DFT results

cubic SiC (3C, F-43m) with 6.25% of the silicon atoms replaced by oxygen (3.0×10²¹ cm⁻³) (periodic doping, neutral dopants in a C2v configuration, cell held at the pristine r2SCAN size and shape, no spin-orbit interaction) was studied in r2SCAN meta-GGA (remark: not checked against measurements), where its shift upon doping of the lowest component of the split minority-spin CBM equals 0.348 eV, its weight of the conduction band minimum (CBM) state in its lowest split level, minority spin equals 29 %, its shift due to doping of the second-lowest minority-spin level arising from the splitting of the conduction band minimum (CBM) equals 0.402 eV and its spectral weight of the second-lowest minority-spin level derived from the conduction-band edge equals 53 %.